When Pd3PtB in No. 71 is calculated with r²SCAN, the real part of the relative permittivity at 633 nm is -8.9 and the optical dielectric constant (imaginary part, 633 nm) is 17.
When Nb6MnGa in No. 200 is calculated with r²SCAN, the real part of the relative permittivity at 633 nm is -9.3 and the optical dielectric constant (imaginary part, 633 nm) is 29.
We ran r²SCAN on PrCu2Sn2 in No. 129 and found that its real part of the relative permittivity at 633 nm is 1.6 and its optical dielectric constant (imaginary part, 633 nm) is 22.
We ran r²SCAN on Sc3RhAl3Ge2 in No. 189 and found that its real part of the relative permittivity at 633 nm is 11 and its optical dielectric constant (imaginary part, 633 nm) is 20.
When Y2CH2 in No. 164 is calculated with r²SCAN, the real part of the relative permittivity at 633 nm is 5.5 and the optical dielectric constant (imaginary part, 633 nm) is 9.1.
We ran r²SCAN on BiMg2O4 in No. 12 and found that its real part of the relative permittivity at 633 nm is 4.2 and its optical dielectric constant (imaginary part, 633 nm) is 0.04.
We ran r²SCAN on Y6RuPd5 in Cmmm and found that its real part of the relative permittivity at 633 nm is -4.4 and its optical dielectric constant (imaginary part, 633 nm) is 11.
We ran r²SCAN on BaPd2Al2 in No. 139 and found that its real part of the relative permittivity at 633 nm is -14 and its optical dielectric constant (imaginary part, 633 nm) is 11.
When Ta2NbAu2 in I4/mmm is calculated with r²SCAN, the real part of the relative permittivity at 633 nm is 9.2 and the optical dielectric constant (imaginary part, 633 nm) is 22.
When InNbS2 in No. 194 is calculated with r²SCAN, the real part of the relative permittivity at 633 nm is 8.6 and the optical dielectric constant (imaginary part, 633 nm) is 9.7.
When CaScZn2 in No. 123 is calculated with r²SCAN, the real part of the relative permittivity at 633 nm is 2.2 and the optical dielectric constant (imaginary part, 633 nm) is 11.
We ran r2SCAN+rVV10 on AgGa2Se4 in No. 111 and found that its real part of the relative permittivity at 633 nm is 4.2 and its optical dielectric constant (imaginary part, 633 nm) is 2.0.
When AgZnGa2 in C2/c is calculated with r²SCAN, the real part of the relative permittivity at 633 nm is -28 and the optical dielectric constant (imaginary part, 633 nm) is 32.
We ran r²SCAN on Ca5Au2Ga2 in No. 64 and found that its real part of the relative permittivity at 633 nm is -7.4 and its optical dielectric constant (imaginary part, 633 nm) is 15.
When SrNi4Ga8 in No. 139 is calculated with r²SCAN, the real part of the relative permittivity at 633 nm is -0.48 and the optical dielectric constant (imaginary part, 633 nm) is 18.
We ran r²SCAN on BaSr2Zn9 in No. 166 and found that its real part of the relative permittivity at 633 nm is -16 and its optical dielectric constant (imaginary part, 633 nm) is 11.
When YScZn2Sn2 in No. 194 is calculated with r²SCAN, the real part of the relative permittivity at 633 nm is 2.4 and the optical dielectric constant (imaginary part, 633 nm) is 24.
We ran r²SCAN on Y2Rh3In in P-3m1 and found that its real part of the relative permittivity at 633 nm is -4.0 and its optical dielectric constant (imaginary part, 633 nm) is 13.
When TaRhPd in I4mm is calculated with r²SCAN, the real part of the relative permittivity at 633 nm is 14 and the optical dielectric constant (imaginary part, 633 nm) is 12.
We ran r²SCAN on Mg8Ag6Sn in No. 148 and found that its real part of the relative permittivity at 633 nm is -12 and its optical dielectric constant (imaginary part, 633 nm) is 16.
When CoPt2Cu in R-3m is calculated with r²SCAN, the real part of the relative permittivity at 633 nm is -12 and the optical dielectric constant (imaginary part, 633 nm) is 19.
When Pt3AlSi5 in No. 15 is calculated with r²SCAN, the real part of the relative permittivity at 633 nm is -0.95 and the optical dielectric constant (imaginary part, 633 nm) is 9.3.
When TaV2Al in P4/mmm is calculated with r²SCAN, the real part of the relative permittivity at 633 nm is 10 and the optical dielectric constant (imaginary part, 633 nm) is 27.
When PdAg2Au3 in Fddd is calculated with r²SCAN, the real part of the relative permittivity at 633 nm is -8.9 and the optical dielectric constant (imaginary part, 633 nm) is 11.